1. the gas-phase dissociation WF5(NEtMe)⁺ → WF5⁺ + NEtMe: ωB97M-V//ωB97X-D3(BJ) (remark: not checked against measurements; the ion is at best metastable) dissociation energy (T = 0 K) 3.09 eV
2. the gas-phase dissociation CFClBr2⁺ (rearranged) → CFBr2 + Cl⁺: ωB97M-V//ωB97X-D3(BJ) (remark: not checked against measurements) dissociation energy (T = 0 K) 5.86 eV
3. gas-phase dissociation MoCpF2⁺ → MoCpF⁺ + F: ωB97M-V//ωB97X-D3(BJ) (remark: not checked against measurements; a ground state's spin is unsure) dissociation energy (T = 0 K) 4.41 eV
4. removal of one neutral bromine atom from gaseous WOBr3⁻ to leave WOBr2⁻: ωB97M-V//ωB97X-D3(BJ) (remark: not checked against measurements) dissociation energy (T = 0 K) 3.68 eV
5. gas-phase dissociation Al(nBu)Cl2⁻ → AlCl2 + nBu⁻: ωB97M-V//ωB97X-D3(BJ) (remark: not checked against measurements) dissociation energy (T = 0 K) 4.23 eV
6. gas-phase dissociation isoprene⁺ → CH3C(CH2)CHCH + H⁺, parent molecule: 2-methyl-1,3-butadiene: ωB97M-V//ωB97X-D3(BJ) (remark: not checked against measurements) dissociation energy (T = 0 K) 9.62 eV
7. gas-phase dissociation Mn(iPr-amd)⁻ → Mn + iPr-amd⁻, iPr-amd: N,N'-diisopropylacetamidinato: ωB97M-V//ωB97X-D3(BJ) (remark: not checked against measurements) dissociation energy (T = 0 K) 1.13 eV
8. GeI⁺ + I dissociation pathway of isolated GeI2⁺: ωB97M-V//ωB97X-D3(BJ) (remark: not checked against measurements) dissociation energy (T = 0 K) 0.78 eV
9. gas-phase dissociation PhNO2⁻ → C6H4NO2 (SMILES O=[N+]([O-])c1[c]cccc1) + H⁻, parent molecule: nitrobenzene: ωB97M-V//ωB97X-D3(BJ) (remark: not checked against measurements) dissociation energy (T = 0 K) 5.25 eV
10. the gas-phase dissociation GaMeF2⁺ → GaMeF⁺ + F: ωB97M-V//ωB97X-D3(BJ) (remark: not checked against measurements) dissociation energy (T = 0 K) 1.63 eV
11. the gas-phase dissociation ZrCl3(OMe)⁻ → ZrCl2(OMe)⁻ + Cl: ωB97M-V//ωB97X-D3(BJ) (remark: not checked against measurements) dissociation energy (T = 0 K) 5.07 eV
12. the gas-phase dissociation NiHBr⁻ → NiH + Br⁻: ωB97M-V//ωB97X-D3(BJ) (remark: not checked against measurements) dissociation energy (T = 0 K) 2.12 eV
13. gas-phase dissociation Si(O)MeCl⁻ → Si(O)Me⁻ + Cl: ωB97M-V//ωB97X-D3(BJ) (remark: not checked against measurements) dissociation energy (T = 0 K) 3.65 eV
14. gas-phase dissociation ZnMe(NHtBu)⁺ → Zn(NHtBu) + CH3⁺: ωB97M-V//ωB97X-D3(BJ) (remark: not checked against measurements) dissociation energy (T = 0 K) 5.38 eV
15. unimolecular gas-phase decomposition of the rearranged LaH2(NH2) monocation to LaH(NH2) + H⁺: ωB97M-V//ωB97X-D3(BJ) (remark: not checked against measurements) dissociation energy (T = 0 K) 10.00 eV
16. bond cleavage in isolated Sc(OH)2⁻ giving Sc(OH) + OH⁻: ωB97M-V//ωB97X-D3(BJ) (remark: not checked against measurements; spin-contaminated) dissociation energy (T = 0 K) 3.98 eV
17. gas-phase dissociation SiH2(SMe2)⁻ (in loosely held pieces) → SiH(SMe2)⁻ + H: ωB97M-V//ωB97X-D3(BJ) (remark: not checked against measurements) dissociation energy (T = 0 K) 3.01 eV
18. gas-phase fragmentation of BH2(NH3)⁺ to H⁺ and neutral BH(NH3): ωB97M-V//ωB97X-D3(BJ) (remark: not checked against measurements; a ground state's spin is unsure) dissociation energy (T = 0 K) 11.99 eV
19. the gas-phase dissociation TaH2F⁻ → TaH2⁻ + F: ωB97M-V//ωB97X-D3(BJ) (remark: not checked against measurements; a ground state's spin is unsure) dissociation energy (T = 0 K) 6.62 eV
20. the gas-phase dissociation RuOBr2⁺ → RuBr2 + O⁺: ωB97M-V//ωB97X-D3(BJ) (remark: not checked against measurements) dissociation energy (T = 0 K) 8.26 eV
21. the gas-phase dissociation TaCl4(StBu)⁻ → TaCl4 + StBu⁻: ωB97M-V//ωB97X-D3(BJ) (remark: not checked against measurements) dissociation energy (T = 0 K) 3.22 eV
22. gas-phase dissociation AlBr3(thf)⁻ (in loosely held pieces) → AlBr2(thf) + Br⁻, thf: tetrahydrofuran: ωB97M-V//ωB97X-D3(BJ) (remark: not checked against measurements) dissociation energy (T = 0 K) 1.54 eV
23. the gas-phase dissociation Mo(C4H6)(CO)4⁺ → Mo(C4H6)(CO)3 + CO⁺, ligand: butadiene: ωB97M-V//ωB97X-D3(BJ) (remark: not checked against measurements; far from the other functionals) dissociation energy (T = 0 K) 8.31 eV
24. removal of one neutral oxygen atom from gaseous IrO2I⁻ to leave IrOI⁻: ωB97M-V//ωB97X-D3(BJ) (remark: not checked against measurements; unsure, as CCSD(T) disagrees; a ground state's spin is unsure) dissociation energy (T = 0 K) 4.86 eV
25. gas-phase fragmentation of SOCl2⁺ to Cl⁺ and neutral SOCl: ωB97M-V//ωB97X-D3(BJ) (remark: not checked against measurements) dissociation energy (T = 0 K) 4.43 eV
26. gas-phase dissociation Al(vinyl)Cl2⁻ → Al(vinyl)Cl + Cl⁻: ωB97M-V//ωB97X-D3(BJ) (remark: not checked against measurements) dissociation energy (T = 0 K) 2.37 eV
27. bond cleavage in isolated Co(PF3)2⁻ giving Co(PF3) + PF3⁻: ωB97M-V//ωB97X-D3(BJ) (remark: not checked against measurements; the double hybrid and the other functionals disagree; a ground state's spin is unsure; spin-contaminated) dissociation energy (T = 0 K) 2.81 eV
28. the gas-phase dissociation Mo(NtBu)Br2⁻ → MoBr2⁻ + NtBu: ωB97M-V//ωB97X-D3(BJ) (remark: not checked against measurements; a ground state's spin is unsure) dissociation energy (T = 0 K) 3.90 eV
29. gas-phase dissociation SnH2(py)⁺ → SnH(py)⁺ + H, py: pyridine: ωB97M-V//ωB97X-D3(BJ) (remark: not checked against measurements) dissociation energy (T = 0 K) 1.54 eV
30. reaction Zn(O2CH)⁺(g) → Zn⁺(g) + O2CH(g): ωB97M-V//ωB97X-D3(BJ) (remark: not checked against measurements) dissociation energy (T = 0 K) 3.34 eV
31. gas-phase dissociation HfCl2(OMe)2⁻ → HfCl2(OMe) + OCH3⁻: ωB97M-V//ωB97X-D3(BJ) (remark: not checked against measurements) dissociation energy (T = 0 K) 3.90 eV
32. AsH2(CF3)⁻(g) → AsH(CF3)(g) + H⁻(g): ωB97M-V//ωB97X-D3(BJ) (remark: not checked against measurements; the ion is at best metastable) dissociation energy (T = 0 K) 2.07 eV